monoclinic Ag3Au2 (C2/m, no. 12) / HSE06 / density of states within about 0.2 eV of the Fermi level: 0.225 states/eV per atom
orthorhombic NbTa3P4 (Imm2, no. 44) / r2SCAN / lattice constant a: 3.320 Å / lattice constant b: 13.27 Å / lattice constant c: 5.751 Å / density: 9.953 g/cm³ / mean distance to the nearest neighbour: 2.533 Å / shortest distance between two atoms: 2.532 Å
(100)-oriented monoclinic FeMn2 surface (C2/m, no. 12), film thickness 13.0 Å / MEAM (force field) / surface energy: 1.66 J/m²
tetragonal NiPt2Co2Fe5 (P4mm, no. 99) / PBEsol / transverse speed of sound in a polycrystal: 2.881 km/s / elastic Debye temperature: 419.1 K